First-principles data

DFT (r2SCAN) gives full-Heusler FeCo2Si an average volume per atom of 11.0 Å³ per atom.
DFT (r2SCAN) gives Ag2Pd5Si3 (P4/mmm) an average volume per atom of 15.9 Å³ per atom.
DFT (r2SCAN) predicts that TiSi3 (Cmcm) has an average volume per atom of 14.6 Å³ per atom.
DFT (r2SCAN) predicts that NaRh2NbO6 (R-3) has an average volume per atom of 11.9 Å³ per atom.
r2SCAN+rVV10 predicts that ordered ZnZr0.5Ti0.5Te3 (Pm) has an average volume per atom of 28.9 Å³ per atom.
DFT (r2SCAN) gives Zn2NiCa2P3 (P6_3/mmc) an average volume per atom of 18.4 Å³ per atom.
r2SCANh gives cubic aluminum monophosphide an average volume per atom of 20.5 Å³ per atom.
r2SCAN+U predicts that NiCa4O5 (Pmmn) has an average volume per atom of 12.7 Å³ per atom.
DFT (r2SCAN) predicts that Ga3AlO3 (C2/m) has an average volume per atom of 12.5 Å³ per atom.
DFT (r2SCAN) gives Fe2Am (Fd-3m) an average volume per atom of 16.5 Å³ per atom.
r2SCAN+rVV10 gives Cu4TiAs2P2 (P2/m) an average volume per atom of 15.7 Å³ per atom.
r2SCAN+rVV10 predicts that Ta3TiS6 (P6_322) has an average volume per atom of 17.8 Å³ per atom.
DFT (r2SCAN) predicts that HfZn3O5 (P2_1/c) has an average volume per atom of 11.6 Å³ per atom.
r2SCAN+rVV10 predicts that MoCrGaTe4 (R3m) has an average volume per atom of 26.0 Å³ per atom.
r2SCAN+rVV10 predicts that La2FeTe4 (Pbam) has an average volume per atom of 32.2 Å³ per atom.
r2SCAN+U gives VNiF4 (P2_12_12) an average volume per atom of 11.6 Å³ per atom.